DFT results

formula  space group  system  functional  remark  electron effective mass m* [mₑ]  experiment
Sn3Si5  C2/c  -  LDA  -  0.24  -
rhombohedral Zn2STe  No. 160  (0001) biaxial strain, ε∥ = +1.6%, ε⊥ = 0  PBE+D3  doubtful: the gap is so narrow that the bands may be inverted  0.10  -
KNbS3  R3m  -  r2SCAN  doubtful  0.43  -
Mg2ZnO3  P3m1  -0.8% biaxial strain in the (0001) plane  LDA  -  0.33  -
cubic CaSnO3  -  -  r2SCAN  -  0.25  -
Na2O  Fm-3m  +4.5% shear strain between [001] and [110]  PBEsol  -  0.32  -
Hf2SnO6  P-3m1  -  PBEsol  -  0.58  -
BaCaTi2O6  Amm2  -1% biaxial strain in the (001) plane  r2SCAN  -  0.70  -
Bi6SSe4Te4  -  sheet  r2SCAN  -  0.12  -
monoclinic WMoS3Se  No. 8  (100) plane strained biaxially by -0.75%  r²SCAN+D3(BJ)  doubtful  0.58  -
CaSrHf2O6  P4/mmm  -  LDA  -  0.46  -
Li3NbS4  P-43m  +2.25% biaxial strain in the (001) plane  PBE  doubtful  2.06  -
trigonal SnSiC2  No. 156  -3% strain along the [0001] axis, no transverse cell relaxation  PBEsol  -  0.39  -
orthorhombic Sc2InGaN4  No. 25  -  LDA  -  0.47  -
trigonal AlBN2  No. 156  (0001) biaxial strain, ε∥ = +2%, ε⊥ = 0  PBEsol  doubtful  0.50  -
HfNiSi  F-43m  +3% biaxial strain in the (001) plane  LDA  -  0.80  -
rhombohedral LaYAl2S6  No. 155  -  PBEsol  -  0.78  -
wurtzite BP  No. 186  -  PBE  -  0.35  BP (zincblende, F-43m): electron mass 0.67 m_e (300 K)
monoclinic MgZn7Te8  No. 6  +2.4% [100] uniaxial strain  PBEsol  -  0.10  -
SnGe2SiO8  Cmmm  -  PBE  -  0.25  -
Y3Sc2GaN6  P3m1  +1.6% biaxial strain in the (11-20) plane  PBEsol  doubtful: the gap is so narrow that the bands may be inverted  0.22  -
B4 ZnO  -  -  PBEsol  -  0.14  electron mass 0.286 m_e (cyclotron mass at 117 meV photon energy, cyclotron resonance)
cubic HfSiO4  No. 216  -  PBE  -  0.65  -
delafossite CuAlO2  R-3m  -  PBEsol+U+D3  -  0.60  -
orthorhombic ZnIn2Se4  No. 40  -  r2SCAN  -  0.14  -
tetragonal MoWO6  No. 99  (110) plane strained biaxially by +2.4%  GLLB-SC  doubtful: the cells may differ in a second way, such as a distortion that only some of them made, so their differences needn't come from the stated change  0.39  -
tetragonal K2Ag2SeTe  No. 99  -  mBJ  -  0.29  -
trigonal Ga3AlN4  No. 156  (10-10) plane strained biaxially by -0.5%  BLYP+D3  -  0.22  -
trigonal GaAlBN3  No. 156  -  GLLB-SC  -  0.35  -
ScTaO4  P-4m2  at 10 GPa  LDA (VWN)  -  0.60  -
monoclinic GaAl3B2As6  No. 8  (001) biaxial strain, ε∥ = -1.5%, ε⊥ = 0  revPBE  -  0.24  -
orthorhombic Li2MnCl4  No. 69  (001) plane strained biaxially by +3%  PBE  doubtful  8.75  -